clean Si(001)-(2×1) with rebonded SB steps, reaction SiHCl3(g) → SiCl3* + H* (dissociative adsorption) at the two atoms of the upper terrace's last dimer (bare Si and bare Si), lateral cell area of 4.73 nm² by transition-state theory on rev-vdW-DF2//r2SCAN+rVV10 (remark: r2SCAN+rVV10 missed its lab check on barriers; the steps were kept buckled, though a level form with spins is lower in some methods) -> log10 k<sub>ads</sub>→TS (k in s⁻¹) at 800 °C 9.8, log10 k<sub>ads</sub>→TS (k in s⁻¹) at 1000 °C 10.1
an adlayer of atomic C on Si-terminated C49-TiSi2(021) (axes a < c < b), 1.36 nm² cell by rev-vdW-DF2 (remark: lies above a mixture of thinner and denser layers in rev-vdW-DF2) -> work function Φ at 4.4 nm⁻² 4.75 eV, Bader net charge per adsorbed species (mean) at 4.4/nm² -2.20 e
gaseous ReMe4⁺, triplet, cation of: tetramethylrhenium by ωB97M-V//ωB97X-D3(BJ) (remark: the singlet is spin-contaminated, so the true gap is probably about twice this) -> electronic energy of the singlet state with respect to the triplet state 0.40 eV
adsorbed NH<sub>2</sub> on hydroxylated hexagonal-phase La<sub>2</sub>O<sub>3</sub>(0001) with a hydroxyl density of 10.0 OH nm⁻², associative (non-dissociative) adsorption at 0.83 nm⁻² by HSE06-D3//r2SCAN+rVV10 (remark: not checked against measurements; one of several forms of this termination; the surface is metastable, as it has a lower form) -> ΔE<sub>ads</sub> (negative means binding) -0.54 eV
O vacancy near the interface of HfO<sub>2</sub>/SiO<sub>2</sub> on Si(001), 0.5 Å into the amorphous SiO2 from interface 2, the first interface of SiO2 with HfO2, at a site bonded to 2 Hf + 1 Si by DFT-HSE06 (remark: one site in one model; shallow levels aren't counted; the defect moves or rebonds away from this site) -> charge state of lowest formation energy with E<sub>F</sub> at the silicon valence band edge 2 e, stable charge q with the Fermi energy at the bottom of the Si conduction band 0.00 e
Al9 Ir2 (P2<sub>1</sub>/c), structure optimized with r2SCAN, axes chosen so that c > b > a by DFT-PBEsol -> mean Fermi velocity v<sub>F</sub> 5.59 ×10⁵ m/s
free-standing (010) slab of polar orthorhombic (Pca21) HfO<sub>2</sub> with 6 cation layers, polar axis along c, under +1.5% biaxial strain, clean surfaces by one-shot HSE06 on r2SCAN+rVV10 orbitals and geometries (remark: not checked against measurements; it may have no barrier to the lower form; only metastable; the k-mesh can miss a band edge) -> bulk-referenced electron affinity (average of the two surfaces) 2.54 eV
V_O defect in the interface region of a-Al<sub>2</sub>O<sub>3</sub> on a-In<sub>3</sub>GaZn<sub>2</sub>O<sub>8</sub>, site with 1 Ga, 1 In and 2 Zn neighbors in amorphous In<sub>3</sub>GaZn<sub>2</sub>O<sub>8</sub>, 6.8 Å away from interface 1 by HISS (remark: one site in one model; one charge is only metastable; the glass itself may hold the carrier; includes a wider rearrangement of the stack; not converged with the cell's size; an unsure charge correction; a lower structure may be missing; the same calculation in HSE06 missed its lab check) -> (+2/+1) charge transition level above the VBM of amorphous In<sub>3</sub>GaZn<sub>2</sub>O<sub>8</sub> 3.20 eV
MoF<sub>6</sub>* → MoF<sub>5</sub>* + F* on Mo(321) by optB88-vdW//rev-vdW-DF2 (remark: the same calculation in rev-vdW-DF2 missed its lab check; it probably has a faster way to split; no saddle, as the path falls straight to the products; a reactant or product has no intact minimum; further bonds break past the saddle) -> peak energy of the proposed reaction pathway with respect to the gaseous reactant -3.59 eV
initially bare a-Al<sub>2</sub>O<sub>3</sub> after replacement of 0.9 O/nm² with F (2 F per O replaced), A = 1.11 nm² per surface cell by RPBE//r2SCAN+rVV10 (remark: a rebuilt layer, which a real surface needn't reach; one patch of a glass that a learned potential made; the slab may be too thin) -> shift of the vacuum level from the unmodified surface, relative to the potential deep in the slab -0.08 eV
AlN(000-1) with adsorbed H, reaction SiH4(g) + H* → SiH3* + H2(g) (exchange with a surface group; the molecule's H atom bonds to the surface group's H atom, and the rest of the molecule stays on the surface) at a surface N atom, fractional H surface coverage 0.75, slab supercell with 1.00 nm² surface area per side by rev-vdW-DF2//r2SCAN+rVV10 (remark: not checked against measurements) -> binding energy before reaction (negative if bound) -0.33 eV, E(separated products) − E(separated reactants) -0.28 eV, reaction energy ΔE, separated reactants → adsorbed products (before desorption) -0.38 eV, product desorption energy 0.10 eV
alpha-Si<sub>3</sub>N<sub>4</sub>, Si-site Ga, 6c Wyckoff site, 4 N neighbors, mean distance 1.73 Å by DD-RSH-CAM (remark: a lower state may be missing; the carriers may be the host's own; a charge may not be stable; this method missed its lab check) -> trap level E<sub>t</sub> − E<sub>v</sub> (0/+1) 0.54 eV, donor ionization energy (0/+1) 6.71 eV
4H-SiC(0001), with one OH on each top Si atom, ordered monolayer of the silanetriol C8H20O3Si (O-H* + R-Si(OH)3 → O-Si(OH)2R* + H2O, R = octyl), 2-molecule cell, 3.49 molecules/nm² by optB88-vdW on rev-vdW-DF2 geometries (remark: this kind of calculation missed its lab check; on the hexagonally stacked one of this polytype's two terraces; such changes were mostly too negative; the silanes aren't cross-linked) -> work function change upon coating (vacuum level shift, no band bending) 0.47 eV
Si-O scission by HF(aq) in Si(OH)<sub>3</sub>-OAl(OH)<sub>2</sub>(H<sub>2</sub>O) (Al silicate cluster), 3 extra explicit H2O, [etchant] = 1 M, associative pathway by PBE0-D3(BJ)/SMD//B3LYP-D4 (remark: this method missed its lab check; in ωB97M-V/SMD it lies below a neighboring minimum, so is no barrier from that side; includes the metal's uptake of water; the metal may hold too few waters; forms with a further bridge, which can be much lower, were left out) -> G<sub>rel</sub> of the 2nd TS (2 H transfers, T = 25 °C, zero at isolated reactants) 21.2 kJ mol⁻¹
the gas-phase reaction Ti(iPr)Cl3 → TiHCl3 + propene by transition-state theory on ωB97M(2)//PBE0-D3(BJ) (remark: not checked against measurements; the saddle lies below the separated products) -> log10 of the high-pressure-limit rate constant in s⁻¹ at 200 °C -2.5, log10 of the high-pressure-limit rate constant in s⁻¹ at 300 °C 0.2, log10 of the high-pressure-limit rate constant in s⁻¹ at 400 °C 2.1
reaction (Cp)* → CHCHCHCHCH* on Si-terminated CoSi2(111) by harmonic transition-state theory on rev-vdW-DF2 (remark: this method missed its lab check on barriers) -> lg(k<sub>fwd</sub>/s⁻¹) at 200 °C 3.6, lg(k<sub>fwd</sub>/s⁻¹) at 300 °C 5.2, lg(k<sub>fwd</sub>/s⁻¹) at 400 °C 6.3, log10(k_−1/s⁻¹), reverse step, T = 300 °C 4.7
clean Ir(111), surface Ir atom (bonded to 9 Ir, and to C and Al of the adsorbate; 0.2 Å above the adsorbate-free surface's top heavy atom) beside intact adsorbed AlMe2Cl, adsorbed at a surface density of 0.98 × 10¹⁴ per cm² by r2SCAN+rVV10 (remark: partly dissociated, with a bond stretched by over 18%) -> d<sub>min</sub>(Ir–Ir) 2.70 Å, longest Ir–Ir bond 2.84 Å, surface–adsorbate Ir–C bond length 2.17 Å, surface–adsorbate Ir–Al bond length 2.56 Å
dried amorphous SiO2, with strained, exposed Si and 1.4 free OH per nm², C atom (bonded to H and 2 N) of intact adsorbed imidazole, coverage 0.69 per nm² by HSE06 ΔSCF on r2SCAN+rVV10 geometries (remark: not checked against measurements; one small patch, and a learned potential made the glass; the surface is metastable, as it has a lower form) -> core-level C 1s binding-energy shift (relative to C bonded to H and 2 N in gaseous imidazole) 1.91 eV
Hf2Ni (I4/mcm), r2SCAN structure by DFT-r2SCAN -> mean Fermi velocity v<sub>F</sub> 2.42 ×10⁵ m/s
Rh_Mo defect in a free-standing 2H-MoSe<sub>2</sub> monolayer by dielectric-dependent range-separated hybrid r2SCAN (remark: the defect holds the carrier little better than the perfect sheet does; such values missed their lab check) -> trap level E<sub>t</sub> − E<sub>v</sub> (-2/-1) 2.55 eV, trap depth E<sub>c</sub> − E<sub>t</sub> (-2/-1) -0.12 eV, (-1/-2) charge transition level relative to the vacuum level -3.43 eV
Si(001)-(2×1):Cl, neutral In atom on Si's site, lateral cell area of 2.36 nm² by rev-vdW-DF2//r2SCAN+rVV10 (remark: r2SCAN+rVV10 missed its lab check) -> ΔE(9→6), negative when favorable -0.04 eV, segregation energy from the ninth atomic layer to the top atomic layer, with that site's Cl gone to the gas as ½ Cl2 (negative if favourable) 0.97 eV
h-BN-like AlN with 8.33% Lu substitution on the cation sublattice, layers constrained to be planar, pinned to the wurtzite polymorph's (0001) surface mesh, biaxial in-plane strain of +2%, cation disorder from a single Al<sub>44</sub>Lu<sub>4</sub>N<sub>48</sub> SQS by DFT-r2SCAN (remark: the same calculation in HSE06 missed its lab check) -> calculated band gap (counting any defect levels) 3.39 eV
lanthanum-doped zinc blende AlN, 16.7 at.% on the cation sublattice, zero external stress, random alloy modelled by one Al<sub>40</sub>La<sub>8</sub>N<sub>48</sub> SQS by DFT-r2SCAN (remark: the same calculation in HSE06 missed its lab check) -> calculated band gap (counting any defect levels) 2.77 eV
oxygen vacancy (V_O) in amorphous gallium zinc oxide with Ga:Zn = 5:1, sample #2, 174 atoms by DFT-r2SCAN (remark: a learned potential made the glass; not checked against measurements) -> mean ΔE over all O sites (local relaxation only, reference: most stable form found), charge +2 1.89 eV, site-to-site standard deviation of the energy across all O sites, charge state +2, local relaxation only 0.77 eV
pristine (100) surface of TiN, (2,4-dimethylpentadienyl)(ethylcyclopentadienyl)ruthenium adsorbed on a full inhibitor layer of trimethoxy(propyl)silane (bound by Si(nPr)(OMe)3 → SiC5H13O2* + CH3O*; 1.7 per nm²), slab cell with a surface area of 1.78 nm² by optB88-vdW//r2SCAN+rVV10 (remark: not checked against measurements; its electronic state is in doubt) -> E<sub>ads</sub> of the molecule (negative = bound) -0.81 eV
gaseous AgH⁺, doublet, cation of: silver monohydride by ωB97X-D3(BJ) -> ZPVE 0.068 eV, ω<sub>e</sub> 1092 cm-1
reaction RhH(PF<sub>3</sub>)<sub>3</sub>(g) + e⁻ → Rh(PF<sub>3</sub>)<sub>3</sub>⁺(g) + H(g) + 2e⁻ by PBE0-D3(BJ)//ωB97X-D3(BJ) (remark: not checked against measurements) -> E<sub>th</sub> (thermochemical, 0 K) 10.41 eV
clean W(110), reaction MoCl5 → MoCl4* + Cl* at a full inhibitor layer of pyrrole (bound by pyrrole → C4H4N* + ½ H2; 4.7 per nm²), less one molecule per cell,, 1.48 nm² periodic slab, gas held at 10 Pa by transition-state theory on optB88-vdW//r2SCAN+rVV10 (remark: not checked against measurements; from a constrained structure, not a true saddle; the product can fall back, so it assumes a further step that takes 1 s; with estimated vibrations) -> log10 of the net rate per site in s⁻¹ at 250 °C, ignoring competing reactions 3.7, log10 of the net rate per site in s⁻¹ at 400 °C, ignoring competing reactions 0.0, log10 of the net rate per site in s⁻¹ at 550 °C, ignoring competing reactions -2.5
a-TiO<sub>2</sub> slab with 4.1 surface OH per nm², reaction O-H* + SiMe3(NMe2) → O-SiMe3* + HNMe2 (SiMe3(NMe2) = (dimethylamino)trimethylsilane), 1.46 nm² periodic slab, gas held at 10 Pa by transition-state theory on optB88-vdW//r2SCAN+rVV10 (remark: r2SCAN+rVV10 missed its lab check on sticking probabilities; one patch of a glass that a learned potential made) -> Arrhenius activation energy of the reaction from the adsorbed state at 250 °C 0.30 eV, log10[k(250 °C)/s⁻¹] for the adsorbed precursor state reacting 9.8, log10(k<sub>rev</sub>/s⁻¹) at 250 °C 3.2, log10 of the reaction probability per surface collision at 250 °C 0.0
N1 Zr1 (Fm-3m), randomly distributed substitutional H on N sites, mean over directions with stationary atoms, defect-to-lattice-site ratio 5.8:100, or 12% of the nitrogen positions by r2SCAN + Kubo-Greenwood on PBEsol geometries (remark: not checked against measurements) -> electrical resistivity in the T → 0 limit 66.3 μΩ cm, residual resistivity per unit defect concentration 11 μΩ cm per % of sites
MgCl<sub>2</sub>(10-14), reaction Mg* + 2 Cl* + 2 Hhfac(g) → Mg vacancy + Mg(hfac)2(g) + 2 HCl(g) at a top Mg atom (originally bonded to 5 Cl), A = 1.56 nm² per surface cell by rev-vdW-DF2//r2SCAN+rVV10 (remark: r2SCAN+rVV10 missed its lab check on which materials etch) -> energy change of the overall reaction per etched atom 1.70 eV
amorphous 1:1:4 indium-gallium-zinc oxide, Zn atom (neighbours O at 1.94, 1.95 and 2.06 Å; nearest metal Zn at 2.71 Å; 1.71 Å from the defect) at an O vacancy (charge +1; the missing O was bonded to 1 In and 2 Zn; nearest metals Zn at 1.6 Å, Zn at 1.7 Å, Zn at 2.7 Å, In at 3.0 Å and In at 3.1 Å) by HSE06 on r2SCAN geometries (remark: a learned potential made the glass; it may ionize in a larger cell; this form is never the stable one in HSE06) -> atomic s spin population ρ<sub>s</sub> in the PAW sphere 0.056 electrons, p contribution to the atom's net spin in its projector augmented-wave (PAW) sphere 0.049 electrons, spin-up minus spin-down d occupation in the atom's PAW sphere 0.013 electrons